Calculated properties

YMn2Ga2C (space group P4/mmm), neutral Ga vacancy, 24-atom cell by r²SCAN => density of states N(E) averaged over approximately EF ± 0.4 eV 0.424 states/eV per atom, spin polarisation near the Fermi level 11.63 %, net magnetic moment of the simulation cell (spin only) 22.56 Bohr magnetons, largest on-site spin moment 2.981 Bohr magnetons
(11-20) HfTeH2 surface (space group R3m), slab thickness = 7.1 Å by MS0 => ionization energy 4.99 eV
La4Cu4As3P (space group Imm2) by GGA-PBEsol => E_f -0.97 eV atom⁻¹
rubidium manganese oxide (Rb2Mn3O4) (space group P-1), Al_Mn (site 2 of 2), site fraction 1/12 by HSE (remark: not the ground state) => substitution energy E_sub -1.85 eV
MgScIrNi (space group F-43m), Au substituting for Ir, 1 in 8 by r²SCAN => substitution energy E_sub 0.32 eV
titanium arsenide (Ti4As3) (space group I-43d), neutral Ti_i, supercell size: 28 atoms by r²SCAN => density of states N(E) averaged over approximately EF ± 0.4 eV 0.676 states/eV per atom
InSn2Se4 (space group I-42d), neutral In vacancy, 28-atom cell, from the pure elements by HSE (remark: doubtful: it includes the strain energy of another functional's geometry) => ΔEf 2.14 eV
barium manganese cobalt phosphide (BaMnCoP2) (space group I-4m2) by PBEsol+DMFT => max. long-lived d moment (PM state) 0.516 Bohr magnetons, instantaneous d-shell moment (maximum over sites) 2.019 Bohr magnetons, quasiparticle mass renormalization 1.447
Li2CoSnS4 (space group Pc), Zn substituting for Li (site 2 of 2), 1 in 8 by HSE => calculated electronic gap between occupied and empty levels 1.037 eV, net magnetic moment of the simulation cell (spin only) 11 Bohr magnetons, largest on-site spin moment 2.592 Bohr magnetons
Ta2Ru3Co3 (space group Pmm2), Ga substituting for Co (site 1 of 2), 1 in 12 by r²SCAN => density of states N(E) averaged over approximately EF ± 0.4 eV 0.988 states/eV per atom
Ca3S5O (space group Imm2) by r²SCAN (remark: doubtful) => electron effective mass 0.39 m₀
tetragonal yttrium disilicide, Ta_Y, site fraction 1/10 by rMS-RPBEl => density of states N(E) averaged over approximately EF ± 0.4 eV 0.410 states/eV per atom
Ru-Co-Ni-Al compound Ru2CoNiAl4 (space group Cmmm) by r²SCAN-L (remark: doubtful: it includes the strain energy of another functional's geometry) => alloy formation enthalpy from the P4/mmm parent compounds RuCoAl2 and RuNiAl2 -7.855 meV/atom
(110) Heusler MnPd2In surface, slab thickness = 6.7 Å by HSE (remark: doubtful: it includes the strain energy of another functional's geometry) => E_surf 1.15 J m⁻²
Cd3Hg2STe4 (space group R3m) by PET-OMat-S (machine-learned potential) => E_f -0.34 eV atom⁻¹
Nb-Pd compound NbPd2 (space group I4/mmm) by SCAN+rVV10 (remark: doubtful: it includes the strain energy of another functional's geometry) => E_f -0.46 eV atom⁻¹